barium cadmium tantalate [P-3m1], +1.5% biaxial strain in the (0001) plane; GGA-PBE; m_h* (harmonic average over directions): 1.436 mₑ; strain energy: 4.692 meV per atom; average in-plane stress (σ_xx + σ_yy)/2 (tensile > 0): 3.463 GPa
Na6SiWO8 [P2]; r²SCAN (remark: doubtful); m_h* (harmonic average over directions): 3.205 mₑ
SnHfPb2O6 [I4mm]; r²SCAN; m_h* (harmonic average over directions): 0.684 mₑ
BiAlO3 [R3m], at 7.5 GPa; GLLB-SC; m_h* (harmonic average over directions): 0.881 mₑ